Calculated properties

Task: estimate the r2SCAN+rVV10 result for GaHfSbO6 [P21/c] (no spin).
Answer: computed band gap 3.4 eV